Computed values

Crystal & System & Theory & Remark & log10(k_reverse [s⁻¹]) at 125 °C, incl. ZPE & log10(k_reverse [s⁻¹]) at 400 °C, incl. ZPE \\
\hline
In-centred dangling bond with As₂O₂ back-bonding near the In-terminated InAs(001)/Al2O3 interface & 1.0 Å into the InAs from interface 1, the upper cation-terminated (001) face of InAs against Al2O3, total charge +1, reaction: In-H + H on an anion → bare In + H2 & r2SCAN + transition-state theory with a kT/h prefactor & one path at one site in one model; may include a change elsewhere in the stack; not checked against measurements & -4.0 & 3.1 \\
an O vacancy near the interface of SiO2 on Si0.75Ge0.25(001) strained to Si & 5.7 Å into the amorphous SiO2 from interface 1, total charge 0, reaction: Si-Si + a free H atom → Si• + H-Si, or a bridge of H & HSE06 + transition-state theory with a kT/h prefactor & one path at one site in one model; may include a change elsewhere in the stack; not checked against measurements & -7.1 & 1.3 \\
threefold-coordinated Ge with two Si and one Ge neighbours and an unpaired dangling bond, near SiO2 on relaxed Si0.5Ge0.5(001) & 0.5 Å into the Si0.5Ge0.5 from interface 2, total charge 0, reaction: Ge-H + HCl → Ge-Cl + H2 & r2SCAN+rVV10 + transition-state theory with a kT/h prefactor & one path at one site in one model; not checked against measurements & -0.5 & 5.2 \\
Si_2O≡Si dangling bond near the Si(001)/HfSiO4 interface & 0.6 Å into the Si from interface 2, the lower (001) face of Si against HfSiO4, total charge 0, reaction: Si• + H2S → Si-SH + H & r2SCAN+rVV10 + transition-state theory with a kT/h prefactor & one path at one site in one model; the bonds that change differ from those named; the released atom ends up bonded, not free; not checked against measurements & 2.8 & 7.2 \\
regular Al–O bond near the Al2SiO5/GaN(0001) interface & 1.1 Å into the amorphous Al2SiO5 from interface 2, the N face, (000-1), of GaN against Al2SiO5, total charge 0, reaction: Al-O + H2 → Al-H + H-O & HSE06 + transition-state theory with a kT/h prefactor & one path at one site in one model; the bonds that change differ from those named; the products have a lower arrangement; not checked against measurements & 5.6 & 8.8 \\
O-vacancy defect near the interface of an amorphous Hf0.5Zr0.5O2 film on amorphous SiO2 & 5.4 Å into the amorphous SiO2 from interface 1, total charge 0, reaction: Si-Si + H2 → Si-H + H-Si & HISS + transition-state theory with a kT/h prefactor & one path at one site in one model; the products have a lower arrangement; not checked against measurements & -9.5 & -0.1 \\
a Ge dangling bond (backed by two Ge and one Si) near the interface of SiO2 on relaxed Si0.25Ge0.75(001) & 0.5 Å into the Si0.25Ge0.75 from interface 2, total charge +1, reaction: Ge-H → bare Ge + H in a nearby bond & HISS + transition-state theory with a kT/h prefactor & one path at one site in one model; the products have a lower arrangement; the same calculation in HSE06 missed its lab check & 4.0 & 7.9 \\
O vacancy near where Al2O3 meets the (0001) face of 4H-SiC & 0.5 Å into the amorphous Al2O3 from interface 2, the C face, (000-1), of 4H-SiC against Al2O3, total charge +1, reaction: H in the O vacancy → the vacancy + H on a nearby anion & HSE06 + transition-state theory with a kT/h prefactor & one path at one site in one model; the products have a lower arrangement; not checked against measurements & 8.6 & 10.6 \\